LaZr<sub>2</sub>Ir<sub>2</sub>(100) surface in I4/mmm, tetragonal, 9.0 Å thick / optB88-vdW / vacuum work function 3.84 eV
Mg3Cd2Zn3O8 in Cm, neutral Zn vacancy (site 3 of 3), 32-atom cell / HSE06 hybrid DFT / calculated HOMO-LUMO gap 1.055 eV / net spin magnetic moment per cell 2 Bohr magnetons / largest on-site spin moment 0.628 Bohr magnetons
cubic BaF2 in Fm-3m / HISS / G<sub>VRH</sub> 26.99 GPa / Young's modulus (Voigt–Reuss–Hill average) 70.56 GPa / C11 96.29 GPa / C12 43.29 GPa / C44 27.33 GPa / polycrystalline Poisson's ratio ν (Hill average) 0.307; vs experimental value: shear modulus = 25.1 GPa (fluorite), Young's modulus = 65.6 GPa, C11 = 90 GPa (300 K), C12 = 40.3 GPa (fluorite, single crystal), C44 = 25.68 GPa (single crystal, 298 K), Poisson's ratio = 0.31 (cubic, polycrystal, 293 K)
LiNb2O4 in Pnnm / DFT (PBEsol) / a 5.073 angstrom / unit-cell parameter b 10.45 angstrom / c-axis lattice parameter 2.923 angstrom